DFT results

r2SCAN+rVV10 gives initially bare AlN(10-10), after adsorbing 6.5 HF per nm² (0.93 nm² cell) a highest occupied level of the slab's upper half (relative to vacuum) of -8.55 eV and a lowest unoccupied level of the slab's upper half (relative to vacuum) of -3.00 eV.
HSE06//r2SCAN+rVV10 predicts that InGaZnO4 (amorphous, initially bare) after 2-for-1 substitution of Br for O at 6.0 O sites per square nanometer (surface area of 1.16 nm² per cell) (remark: a rebuilt layer, which a real surface needn't reach; one patch of a glass that a learned potential made) has a highest occupied level of the slab's upper half (relative to vacuum) of -8.04 eV and a lowest unoccupied level of the slab's upper half (relative to vacuum) of -4.18 eV.
r2SCAN+rVV10 predicts that bixbyite-type In2O3(111) prehydroxylated with 3.4 OH/nm² in bridge sites, after uptake of 0.6 HCl/nm² (surface area of 1.78 nm² per cell) (remark: a rebuilt layer, which a real surface needn't reach) has a highest occupied level of the slab's upper half (relative to vacuum) of -6.10 eV and a lowest unoccupied level of the slab's upper half (relative to vacuum) of -4.33 eV.
r2SCAN+rVV10 predicts that NH2/NH-terminated β-Si3N4(0001) (6.0/6.0 per nm²) after swapping 2.0 NH2 per nm² for Br (surface area of 1.50 nm² per cell) has a highest occupied level of the slab's upper half (relative to vacuum) of -5.26 eV and a lowest unoccupied level of the slab's upper half (relative to vacuum) of -0.75 eV.